Within PET-OMAD-S (machine-learned potential), ZrSi5N8 (I-4) is found to have a cell volume per atom of 10.6 Å³ per atom.